clean GaAs(110) surface, S atom (in SH; bonded to H, and to Ga of the surface) of the adsorbed product of the step H2S → SH* + H* (H2S dissociates at a bond to H), coverage = 0.74/nm2 by r2SCAN on r2SCAN+rVV10 geometries (remark: the product may have lower forms) => Bader effective charge of sulfur in the ground state -0.46 e, final-state Bader charge of S, including the core-hole charge -0.28 e, Bader electrons gained by the adsorbate upon core-hole creation (overestimates the charge transfer) 0.45
zinc-blende ZnS, $\mathrm{Ge_{Zn}}$, charge 0, atom: S with 3 Zn at 2.31 to 2.32 Å and 1 Ge at 2.57 Å, 2.6 Å from the defect by r2SCAN meta-GGA => ground-state partial charge on sulfur from Bader analysis -0.94 e, Δq$_{Bader}$(S) relative to the pristine bulk 0.01 e